DFT results

InGaZnO4 (R3m) with Mn on 11.1% of the Zn sites (1.4×10²¹ cm⁻³), crystal with Ga and Zn in separate layers, periodic array of neutral dopants, at the undoped r2SCAN lattice, no spin-orbit coupling by TASK on r2SCAN geometries (remark: not checked against measurements; the valence band edge is ill-defined) => calculated mean energy of the third-lowest majority-spin Mn d level in the gap (above the valence band edge) 1.53 eV, calculated bottom of the third-lowest majority-spin Mn d level in the gap (above the valence band edge) 1.50 eV, calculated top of the third-lowest majority-spin Mn d level in the gap (above the valence band edge) 1.55 eV, filling of the third-lowest majority-spin Mn d level in the gap 100 %, share on Mn of the third-lowest majority-spin Mn d level in the gap 69 %